Hydrogen substituting for oxygen (H_O) (site 1 of 4) in monoclinic GeTi3O8 (space group P2/m) (with 6.25% hydrogen) was studied in HSE03 (remark: doubtful), where its total magnetization of the cell equals 0.498 μ_B and its maximum spin magnetic moment on a single atom equals 0.327 μ_B. Within MACE-MPA-0 (machine-learned potential), Ca4HfPtO8 (space group P2/m) is found to have a polycrystalline shear wave velocity of 3.145 km/s and a ΘD (elastic) of 442.5 K.